{"compound": "orthorhombic ordered Hg0.5Zn0.5S", "space_group": "Pmc2_1", "system": "cadmium at the mercury position, 25% Cd", "method": "PBEsol", "calculated largest gap near E_F [eV]": 0.730, "calculated HOMO-LUMO gap [eV]": 0.730}
{"compound": "In5Ga3As8", "space_group": "P3m1", "system": "neutral As-on-Ga antisite, 32-atom cell", "method": "HSE06", "calculated HOMO-LUMO gap [eV]": 0.000}
{"compound": "monoclinic ordered PbSe0.5Te0.5", "space_group": "C2/m", "system": "(010) surface plane, 11.1 Å film", "method": "HSE06", "EA [eV]": 4.1}
{"compound": "Pb4SnSe4Te", "space_group": "Cm", "system": "(010) surface, 4.3 Å film", "method": "HSE06", "EA [eV]": 3.1}
{"compound": "hexagonal BaAg2", "space_group": "P6/mmm", "system": "(11-20) surface plane, 12.0 Å film", "method": "HSE12", "remark": "doubtful: it includes the strain energy of another functional's geometry", "surface energy [J/m²]": 0.6}
{"compound": "cubic Fe5Al8", "space_group": "I-43m", "system": "zinc at the iron position (13-fold site), 1 in 10", "method": "HISS", "mean density of states in a window of roughly ±0.4 eV centred on E_F [states/eV per atom]": 0.263, "spin polarization near the Fermi level [%]": -1.44, "total magnetization of the cell [μ_B]": 21.51, "maximum local spin moment [μ_B]": 2.895}
{"compound": "orthorhombic DyWB4", "space_group": "Pbam", "system": "(010) surface plane, 11.6 Å film", "method": "PBEsol", "magnetic moment per atom [μB per atom]": 0.8}
{"compound": "Rh8LiSn15", "space_group": "Imm2", "method": "LAK", "mean density of states in a window of roughly ±0.4 eV centred on E_F [states/eV per atom]": 0.372}
{"compound": "VSi2", "space_group": "P3212", "system": "Bi substituting for V, 1 in 9", "method": "r²SCAN", "mean density of states in a window of roughly ±0.4 eV centred on E_F [states/eV per atom]": 0.401}
{"compound": "D024 TiPd3", "space_group": "P63/mmc", "system": "Cr substituting for Ti (site 1 of 2), 1 in 12", "method": "MACE-MPA-0 (machine-learned potential)", "substitutional energy [eV]": 2.0}
{"compound": "tetragonal Zr4FeGa", "space_group": "P4/mcc", "system": "neutral zirconium vacancy defect, 24-atom cell, from the pure elements", "method": "HSE06", "remark": "doubtful: it includes the strain energy of another functional's geometry", "E_form [eV]": 2.9}
{"compound": "trigonal CaCuSn", "space_group": "P31m", "system": "neutral tin vacancy defect, 27-atom cell", "method": "PBEsol", "mean density of states in a window of roughly ±0.4 eV centred on E_F [states/eV per atom]": 0.514}
{"compound": "monoclinic PbSnSTe", "space_group": "Cm", "method": "r²SCAN", "electron effective mass m* [mₑ]": 0.26}
{"compound": "hexagonal W3Se2Te4", "space_group": "P-6m2", "system": "phosphorus at the tellurium position (site 1 of 2), 1 in 16", "method": "DD-PBE0", "remark": "doubtful", "total magnetization of the cell [μ_B]": 0.500, "maximum local spin moment [μ_B]": 0.083}
{"compound": "trigonal ZrPt2S2Se4", "space_group": "P3m1", "system": "arsenic at the sulfur position (next to 3 Pt), 25% As", "method": "OFR2", "mean density of states in a window of roughly ±0.4 eV centred on E_F [states/eV per atom]": 0.239}
{"compound": "tetragonal BaScAu", "space_group": "P4/nmm", "system": "(100) surface plane, 12.0 Å film", "method": "PBEsol", "mean density of states in a window of roughly ±0.2 eV centred on E_F [states/eV per atom]": 1.511}